compound; case; method; remark; result
HfCp(NMe2)3 adsorbed on amorphous SiO2 with 4.1 OH per nm²; intact molecule, surface coverage 0.69 nm^-2; r2SCAN+rVV10; "this method missed its lab check; one small patch, and a learned potential made the glass; the surface is metastable, as it has a lower form; at best metastable, as a reacted form is lower in r2SCAN+rVV10"; adsorption energy, defined as E(adsorbate/surface) − E(surface) − E(free adsorbate) -1.32 eV
SiH3(NMe2) adsorbed on fluorinated monoclinic ZrO2(-111), with 18.0 F per nm²; intact molecule, surface coverage 0.75 nm^-2; RPBE-D3//r2SCAN+rVV10; "not checked against measurements; the surface is metastable, as it has a lower form; a bond of the surface opens"; adsorption energy, defined as E(adsorbate/surface) − E(surface) − E(free adsorbate) -0.53 eV
CF2 on fluorinated α-Al2O3(0001) with 15.3 bridging F/nm²; intact molecule, surface coverage 0.73 nm^-2; RPBE-D3//r2SCAN+rVV10; not checked against measurements; adsorption energy, defined as E(adsorbate/surface) − E(surface) − E(free adsorbate) -0.10 eV
β-phase Si3N4(0001) with 6.0 NH2 and 6.0 NH per square nanometre and AsH3 adsorbed on it; intact molecule, surface coverage 0.67 nm^-2; rev-vdW-DF2//r2SCAN+rVV10; not checked against measurements; adsorption energy, defined as E(adsorbate/surface) − E(surface) − E(free adsorbate) -0.21 eV
Al(CH3CH(CH2)CH3)2(CH3CH(CH3)O) adsorbed on Al-terminated Al3Ti(110); -; optB88-vdW//rev-vdW-DF2; "the same calculation in rev-vdW-DF2 missed its lab check; some starts fell apart, so it may be short-lived"; "energy of adsorption (negative = exothermic) -2.11 eV; formation energy referenced to solid Al and gas-phase CH4, H2O and H2 4.06 eV"
WF6/m-HfO2(-111) adsorption system, fluorinated surface with 18.3 fluorine atoms/nm²; intact molecule, surface coverage 0.76 nm^-2; rev-vdW-DF2//r2SCAN+rVV10; "not checked against measurements; the surface is metastable, as it has a lower form; a bond of the surface opens"; adsorption energy, defined as E(adsorbate/surface) − E(surface) − E(free adsorbate) -0.27 eV
Ti(OMe)4 adsorbed on bare Rh(111); coverage 1.01 per nm², intact; rev-vdW-DF2; "the same calculation in r2SCAN+rVV10 missed its lab check; counts from the monomer, though the vapour can be largely dimers"; adsorption energy, defined as E(adsorbate/surface) − E(surface) − E(free adsorbate) -1.94 eV
Si2Cl6 on TiN(111) capped by 1 ML O in the N lattice sites of the next layer; intact molecule, surface coverage 1.08 nm^-2; vdW-DF2; "not checked against measurements; an idealized termination"; adsorption energy, defined as E(adsorbate/surface) − E(surface) − E(free adsorbate) -0.53 eV
H2O on F/Ir(111) at an F precoverage of 13.6 atoms/nm²; 1.03 nm² of surface per periodic cell; rev-vdW-DF2; this method missed its lab check on clean surfaces; "energy of adsorption (negative = exothermic) -1.99 eV; ΔΔE_ads vs. clean surface (positive = weaker binding) -1.46 eV"
F* on Ru(0001); -; rev-vdW-DF2; this method missed its lab check; "energy of adsorption (negative = exothermic) -4.28 eV; formation energy ΔEf with respect to gaseous HF and H2 -0.39 eV"
AlMe2Cl adsorbed on GaAs(100)-(2×2), ending in As dimers with one H each; coverage 0.78 per nm², intact; RPBE-D3//r2SCAN+rVV10; "not checked against measurements; counts from the monomer, though the vapour can be largely dimers"; adsorption energy, defined as E(adsorbate/surface) − E(surface) − E(free adsorbate) -1.03 eV
Si-terminated C49-TiSi2(021) slab (cell edges a < c < b) with adsorbed SiCl3N(CH3)2; -; r2SCAN+rVV10//rev-vdW-DF2; the same calculation in rev-vdW-DF2 missed its lab check; "energy of adsorption (negative = exothermic) -0.70 eV; formation energy with respect to gaseous CH4, NH3, SiH4, HCl and H2 -1.70 eV"
O3 adsorption on fluorinated bixbyite In2O3(111), bridging F coverage 3.4 nm⁻²; intact molecule, surface coverage 0.56 nm^-2; rev-vdW-DF2//r2SCAN+rVV10; not checked against measurements; adsorption energy, defined as E(adsorbate/surface) − E(surface) − E(free adsorbate) -0.63 eV
TiCl4 adsorbed on Si0.5Ge0.5(100)-(2×1), with one Cl on each dimer atom; coverage 0.82 per nm², intact; rev-vdW-DF2//r2SCAN+rVV10; "not checked against measurements; one random arrangement of the alloy"; adsorption energy, defined as E(adsorbate/surface) − E(surface) − E(free adsorbate) -0.27 eV
HfCl4 adsorbed on single-layer WSe2 without a substrate; intact molecule, surface coverage 0.66 nm^-2; HSE06-D3//r2SCAN+rVV10; not checked against measurements; adsorption energy, defined as E(adsorbate/surface) − E(surface) − E(free adsorbate) -0.83 eV
AlMe3 adsorbed on a free monolayer of MoS2, with one top S in 16 missing; intact molecule, surface coverage 0.72 nm^-2; RPA+rSE@PBEsol//r2SCAN+rVV10; "not checked against measurements; counts from the monomer, though the vapour can be largely dimers"; adsorption energy, defined as E(adsorbate/surface) − E(surface) − E(free adsorbate) -0.66 eV
BCl3 adsorbed on the clean W(110) surface; intact molecule, surface coverage 0.88 nm^-2; r2SCAN+rVV10; "this method missed its lab check; at best metastable, as a reacted form is lower in r2SCAN+rVV10"; adsorption energy, defined as E(adsorbate/surface) − E(surface) − E(free adsorbate) -2.35 eV
O2 adsorbed on bare rutile SnO2(110); coverage 0.78 per nm², intact; HSE06-D3//r2SCAN+rVV10; "not checked against measurements; depends on the slab's thickness"; adsorption energy, defined as E(adsorbate/surface) − E(surface) − E(free adsorbate) -0.23 eV
aniline adsorbed on Ge(100)-(2×1), with one OH and one H on each dimer, and every OH on the same side of the row; intact molecule, surface coverage 0.78 nm^-2; RPBE-D3//r2SCAN+rVV10; not checked against measurements; adsorption energy, defined as E(adsorbate/surface) − E(surface) − E(free adsorbate) -0.76 eV
NiI2(ads) on Ni(111); -; r2SCAN+rVV10//rev-vdW-DF2; the same calculation in rev-vdW-DF2 missed its lab check; "energy of adsorption (negative = exothermic) -4.19 eV; formation energy referenced to solid Ni and gas-phase HI and H2 -3.61 eV"
COS adsorbed on bare Cu(111); coverage 1.14 per nm², intact; vdW-DF2; "the same calculation in r2SCAN+rVV10 missed its lab check; at best metastable, as a reacted form is lower in r2SCAN+rVV10"; adsorption energy, defined as E(adsorbate/surface) − E(surface) − E(free adsorbate) -0.22 eV
NO on a clean silicon (100) surface, p(2×2) reconstruction with asymmetric (buckled) dimers; intact molecule, surface coverage 0.85 nm^-2; HSE06-D3//r2SCAN+rVV10; the same calculation in r2SCAN+rVV10 missed its lab check; adsorption energy, defined as E(adsorbate/surface) − E(surface) − E(free adsorbate) -1.92 eV
Cl adatom on Al/Ir-terminated IrAl(110); -; RPBE//rev-vdW-DF2; the same calculation in rev-vdW-DF2 missed its lab check; "energy of adsorption (negative = exothermic) -2.78 eV; formation energy ΔEf with respect to gaseous HCl and H2 -0.58 eV"
SiH2Cl2 adsorbed on Si-terminated Mo3Si(110); -; r2SCAN+rVV10//rev-vdW-DF2; "the same calculation in rev-vdW-DF2 missed its lab check; some starts fell apart, so it may be short-lived"; "energy of adsorption (negative = exothermic) -1.67 eV; E_form (ref. HCl(g), SiH4(g), H2(g)) -3.33 eV"
H2 adsorbed on hydroxylated wurtzite ZnO(10-10), with 3.0 terminal OH, 3.0 bridging OH and 3.0 H2O per nm²; coverage 0.75 per nm², intact; ωB97M-V//r2SCAN+rVV10; not checked against measurements; adsorption energy, defined as E(adsorbate/surface) − E(surface) − E(free adsorbate) -0.10 eV
SiH2F2 on the Si-terminated PtSi(011) surface (axes b < a < c); -; rev-vdW-DF2; this method missed its lab check; "energy of adsorption (negative = exothermic) -0.24 eV; E_form (ref. HF(g), SiH4(g), H2(g)) -2.71 eV"
acetylacetone (enol) adsorbed on bare NiSi(010), in the setting Pnma, whose b is the shortest axis; intact molecule, surface coverage 0.89 nm^-2; vdW-DF2; "not checked against measurements; the thin slab distorts; the surface is metastable, as it has a lower form"; adsorption energy, defined as E(adsorbate/surface) − E(surface) − E(free adsorbate) -0.85 eV
pyridine molecule adsorbed on bare Pt(111); intact molecule, surface coverage 0.94 nm^-2; r2SCAN+rVV10; this method missed its lab check; adsorption energy, defined as E(adsorbate/surface) − E(surface) − E(free adsorbate) -2.09 eV
Si3H8/MoSi2(112) adsorption system (tetragonal phase, Si-terminated, 16.9 Si/nm² preadsorbed); 1.24 nm² of surface per periodic cell; r2SCAN+rVV10//rev-vdW-DF2; "the same calculation in rev-vdW-DF2 missed its lab check on clean surfaces; the surface itself rearranges; the layer rearranges into a lower form than its reference; the layer has a lower arrangement that the search missed"; "energy of adsorption (negative = exothermic) -0.63 eV; ΔΔE_ads vs. clean surface (positive = weaker binding) -0.11 eV"
Ru(dmbd)(CO)3 adsorbed on Al-terminated RuAl(100) precovered with 14.9 Al per nm²; 1.61 nm² cell, dmbd: 2,3-dimethylbutadiene; RPBE//rev-vdW-DF2; "the same calculation in rev-vdW-DF2 missed its lab check on clean surfaces; an adsorbed state may be short-lived; the layer is metastable"; "energy of adsorption (negative = exothermic) 1.26 eV; ΔΔE_ads vs. clean surface (positive = weaker binding) 1.01 eV"
NH3 on clean CoSi2(111) with a Si-Co-Si trilayer termination; intact molecule, surface coverage 0.91 nm^-2; vdW-DF2; not checked against measurements; adsorption energy, defined as E(adsorbate/surface) − E(surface) − E(free adsorbate) -0.53 eV
N2H4 on Br/Mo(110) at an Br precoverage of 5.3 atoms/nm²; 1.12 nm² of surface per periodic cell; r2SCAN+rVV10//rev-vdW-DF2; "the same calculation in rev-vdW-DF2 missed its lab check on clean surfaces; the layer rearranges into a higher form than its reference, and a lower one may exist"; "energy of adsorption (negative = exothermic) -1.49 eV; ΔΔE_ads vs. clean surface (positive = weaker binding) 0.39 eV"